Simulation summary

formula & symmetry & case & theory & remark & E_vac − E_VBM [eV] \\
\hline
SrCa4S5 (strontium calcium sulfide) & C2/m & (100) slab, 5.8 Å thick film & r²SCAN & - & 4.2 \\
FrNaH2 (francium sodium hydride) & P4/nmm & (100) slab, 18.0 Å thick film & r²SCAN+SOC & - & 3.8 \\
YbBr2 (ytterbium bromide) & Pbca & (010) slab, 13.5 Å thick film & HSE06 & doubtful & 6.4 \\
Ga2InAs2Sb(010) & Cm & 6.3 Å thick film & HSE06 & - & 5.3 \\
HgPb2O2Cl2 & C2/m & freestanding sheet, 2-layer & HSE06 & - & 6.6 \\
ZnCd4SSe4(11-20) & R3m & 4.2 Å thick film & HISS & - & 6.7 \\
AgBO2(110) & I-42d & 11.5 Å thick film & GGA-PBEsol & - & 5.8 \\
MgZnO2 (magnesium zinc oxide) & Pmc21 & (010) slab, 5.6 Å thick film & HSE06@PBE & - & 6.8 \\
KNaMoO2F4 & P4/nmm & (100) surface, 12.0 Å film & r²SCAN & doubtful: the cells may differ in a second way, such as a distortion that only some of them made, so their differences needn't come from the stated change & 7.4 \\
Hf2CN4(10-11) & P-3m1 & 8.5 Å thick film & HISS+SOC & - & 6.6 \\
Li2PbF6 (lithium lead fluoride) & P-31m & (11-20) slab, 7.6 Å thick film & HISS & - & 10.0 \\
Na4TlI5 (sodium thallium iodide) & Immm & (010) slab, 13.2 Å thick film & HSE06 & - & 6.1 \\
AlIn4As3Sb2(010) & Cm & 4.4 Å thick film & r²SCAN+D4 & - & 5.3 \\
HfSTe & - & freestanding sheet & r²SCAN & - & 5.1 \\
Zn6Se5Te(10-10) & P31m & 6.0 Å thick film & r²SCAN & - & 6.0 \\
Ga5InTe3Se3 & - & neutral selenium-site vacancy (V_Se) (site 1 of 3) in a sheet, 36-atom simulation cell & HSE06 & doubtful & 5.5 \\